Computed values

crystal & system & method & remark & SAM formation energy per molecule vs the unfunctionalized surface and gas-phase precursor (negative if exothermic) [eV] & bare-substrate work function [eV] \\
\hline
bare Mo(110) & ordered monolayer of the thiol C11H24OS (R-SH → RS* + ½ H2, R = 11-hydroxyundecyl), 4.09 molecules per nm², 2 per cell & r2SCAN+rVV10 on rev-vdW-DF2 geometries & not checked against measurements & -3.58 & 4.77 \\